1. BiSbAsTe3SI (space group R3m): HSE06 with spin-orbit coupling overall single-axis fraction of the CBM spin texture (HSE06) 50 %, valley splitting Δv of the valence band edge at the HSE06 level 0.000 meV, HSE06 lowest direct band gap minus fundamental band gap, both including spin–orbit coupling 0.00 eV